* trigonal MgLaNi2As2(10-10) slab (space group No. 164), 10.7 Å slab: PBEsol+DMFT theoretical bandgap energy 0.0 eV